{"formula": "TiRuIrIn", "sg": "F-43m, cubic", "xc": "PET-OMAD-S (machine-learned potential)", "bulk modulus B_0 [GPa]": 214}
{"formula": "HfNb3N4", "sg": "Pmm2, orthorhombic", "xc": "GGA-PBEsol", "bulk modulus B_0 [GPa]": 323}
{"formula": "Pt3Hg2", "sg": "P-3m1, trigonal", "xc": "HSE", "bulk modulus B_0 [GPa]": 172}
{"formula": "VNi2Zn", "sg": "P4/mmm, tetragonal", "xc": "GGA-PBEsol", "bulk modulus B_0 [GPa]": 197}
{"formula": "Hf2TiS4Se2", "sg": "Cm, monoclinic", "xc": "SevenNet-0+D3(BJ) (machine-learned potential)", "bulk modulus B_0 [GPa]": 44}
{"formula": "Zr8SiGe3", "sg": "P422, tetragonal", "xc": "MACE-MPA-0 (machine-learned potential)", "bulk modulus B_0 [GPa]": 116}
{"formula": "Hf2RhZn", "sg": "Fm-3m, cubic", "xc": "GGA-PBEsol", "bulk modulus B_0 [GPa]": 156}
{"formula": "NbAgCo3Ni", "sg": "R3m, rhombohedral", "xc": "MACE-MPA-0 (machine-learned potential)", "bulk modulus B_0 [GPa]": 202}
{"formula": "W3TiC2Si2", "sg": "P3m1, trigonal", "xc": "GGA-PBEsol", "bulk modulus B_0 [GPa]": 238}
{"formula": "Cu2B2STe3", "sg": "C2, monoclinic", "xc": "GGA-PBEsol", "bulk modulus B_0 [GPa]": 88}
{"formula": "TaNiRhZn", "sg": "I-4m2", "xc": "SevenNet-l3i5 (machine-learned potential)", "remark": "doubtful: it relaxed to a cell whose proportions differ from the given one's by over 8%", "bulk modulus B_0 [GPa]": 195}
{"formula": "WRh", "sg": "P4/nmm", "xc": "LDA", "bulk modulus B_0 [GPa]": 330}
{"formula": "HfNi2Si2", "sg": "Fmmm", "xc": "GGA-PBEsol", "bulk modulus B_0 [GPa]": 192}
{"formula": "K2PdSe2", "sg": "Cmc2_1, orthorhombic", "xc": "GGA-PBEsol", "bulk modulus B_0 [GPa]": 30}
{"formula": "Ti2PtNiGe2", "sg": "R3m, rhombohedral", "xc": "GGA-PBEsol", "bulk modulus B_0 [GPa]": 162}
{"formula": "MgSiO3", "sg": "C2/m", "measured": "MgSiO3 (ilmenite): bulk modulus = 212 GPa (isothermal)", "xc": "PET-OMAD-S (machine-learned potential)", "bulk modulus B_0 [GPa]": 132}
{"formula": "RuAl7", "sg": "Fmmm, orthorhombic", "xc": "GGA-PBEsol", "bulk modulus B_0 [GPa]": 117}
{"formula": "TiVBr6", "sg": "P-31m, trigonal", "xc": "rVV10", "bulk modulus B_0 [GPa]": 18}
{"formula": "Ba2IrZnO6", "sg": "Fm-3m, cubic", "xc": "GGA-PBEsol", "remark": "not the ground state", "bulk modulus B_0 [GPa]": 141}
{"formula": "La2NiCu", "sg": "Amm2, orthorhombic", "xc": "HSE", "bulk modulus B_0 [GPa]": 46}
{"formula": "In3AlP2Sb2", "sg": "Pm, monoclinic", "xc": "GGA-PBEsol", "bulk modulus B_0 [GPa]": 56}
{"formula": "Fe2Sb2O7", "sg": "C2/m, monoclinic", "xc": "r²SCAN", "remark": "not the ground state", "bulk modulus B_0 [GPa]": 83}
{"formula": "Sc2InGa3N6", "sg": "Pm, monoclinic", "xc": "SevenNet-l3i5 (machine-learned potential)", "bulk modulus B_0 [GPa]": 191}
{"formula": "CrAl3Ga", "sg": "R-3m, rhombohedral", "xc": "GGA-PBEsol", "bulk modulus B_0 [GPa]": 95}